Simulation summary

amorphous HfO2 surface with 6.7 OH per nm², after dissociative adsorption Ru(chd)(CO)3 → Ru(chd)(CO)2* + CO, reaction Ru(chd)(CO)2* + H2 → Ru(chd)(CO)2(H2) (which leaves the surface), 1.19 nm² cell, gas at 10 Pa; transition-state theory on optB88-vdW//r2SCAN+rVV10 (remark: not checked against measurements; one patch of a glass that a learned potential made); log₁₀ of the net reaction rate per surface site (s⁻¹) at 150 °C, side reactions ignored: -3.4; log₁₀ of the net reaction rate per surface site (s⁻¹) at 250 °C, side reactions ignored: -1.2; log₁₀ of the net reaction rate per surface site (s⁻¹) at 350 °C, side reactions ignored: 0.2; log₁₀ of the net reaction rate per surface site (s⁻¹) at 450 °C, side reactions ignored: 0.9
0.50 ML O/W(110) in the (2×1) phase (3-fold hollow sites), MoCl5 adsorbed on a full inhibitor layer of (dimethylamino)trimethylsilane (bound by SiMe3(NMe2) → SiC3H9* + C2H6N*; 1.2 per nm²), less one molecule per cell,, 1.70 nm² cell; rev-vdW-DF2//r2SCAN+rVV10 (remark: not checked against measurements); adsorption energy for molecular (undissociated) adsorption, negative if favorable: -3.11 eV
bare Cu(111) vs. amorphous Al2O3 with 7.2 F per nm², initial uptake of methoxo(methyl)bis(methylcyclopentadienyl)hafnium with no inhibitor, precursor at 10 Pa; transition-state theory on rev-vdW-DF2//r2SCAN+rVV10 (no better than guessing on published processes) (remark: this method missed its lab check on sticking probabilities; first steps on ideal surfaces, not a film's selectivity; one patch of a glass that a learned potential made; the limits are for a further step that takes 1 s or no time; the slab has a lower form; this approach missed its lab check on selectivity; uptake on Cu(111) may be too high; uptake on fluorinated Al2O3 is rough); lower limit of the decadic logarithm of the Cu(111)/fluorinated Al2O3 uptake rate ratio at 150 °C: -11.7; lower limit of the decadic logarithm of the Cu(111)/fluorinated Al2O3 uptake rate ratio at 250 °C: -10.9; lower limit of the decadic logarithm of the Cu(111)/fluorinated Al2O3 uptake rate ratio at 350 °C: -7.0; upper limit of log₁₀ of R(Cu(111))/R(F-passivated Al2O3) at T = 150 °C: -3.4; upper limit of log₁₀ of R(Cu(111))/R(F-passivated Al2O3) at T = 250 °C: 5.9; upper limit of log₁₀ of R(Cu(111))/R(F-passivated Al2O3) at T = 350 °C: 7.1
a-SiO2 (4.1 OH/nm²), reaction O-H* + Co(iPr-amd)2 → O-Co(iPr-amd)* + HiPr-amd (Co(iPr-amd)2 = bis(N,N'-diisopropylacetamidinato)cobalt) at a full inhibitor layer of (dimethylamino)trimethylsilane (bound by SiMe3(NMe2) + H* → SiC3H9* + C2H7N; 2.8 per nm²), 1.45 nm² cell, gas at 10 Pa; transition-state theory on r2SCAN+rVV10 (remark: not checked against measurements; a higher saddle may lie on the way; from a constrained structure, not a true saddle; one patch of a glass that a learned potential made; the slab has a lower form; the true top may be higher; with estimated vibrations); log₁₀ of the net reaction rate per surface site (s⁻¹) at 150 °C, side reactions ignored: -28.4; log₁₀ of the net reaction rate per surface site (s⁻¹) at 250 °C, side reactions ignored: -24.3; log₁₀ of the net reaction rate per surface site (s⁻¹) at 350 °C, side reactions ignored: -21.5